Calculated properties

DFT (r2SCAN) predicts that monoclinic C₃Ge₃Sc₂W₄ in C2/c, monoclinic has a per-atom electron population of the occupied Ge(4p) states of 2.9, an occupied Ge 4p band center relative to the Fermi level of -3.74 eV, a per-atom electron population of the occupied C(2p) states of 3.3 and an occupied C 2p band center relative to the Fermi level of -5.22 eV.

DFT (r2SCAN) predicts that NiZr3S6 in R-3 has a per-atom electron population of the occupied Ni(3d) states of 8.7, an occupied Ni 3d band center relative to the Fermi level of -2.17 eV, a per-atom electron population of the occupied Zr(4d) states of 2.8, a per-atom electron population of the occupied S(3p) states of 4.6 and an occupied S 3p band center relative to the Fermi level of -4.12 eV.

DFT (r2SCAN) predicts that monoclinic GaIrNi in Cm, monoclinic has a per-atom electron population of the occupied Ni(3d) states of 8.8, an occupied Ni 3d band center relative to the Fermi level of -1.98 eV, a per-atom electron population of the occupied Ir(5d) states of 8.1, an occupied Ir 5d band center relative to the Fermi level of -3.06 eV, a per-atom electron population of the occupied Ga(4s) states of 1.1 and an occupied Ga 4s band center relative to the Fermi level of -7.85 eV.

DFT (r2SCAN) predicts that monoclinic Al₉Ir₃Y₂ in C2/c, monoclinic has a per-atom electron population of the occupied Y(4d) states of 2.4, an occupied Y 4d band center relative to the Fermi level of -2.39 eV, a per-atom electron population of the occupied Ir(5d) states of 8.2, an occupied Ir 5d band center relative to the Fermi level of -3.20 eV, a per-atom electron population of the occupied Al(3p) states of 2.1 and an occupied Al 3p band center relative to the Fermi level of -3.58 eV.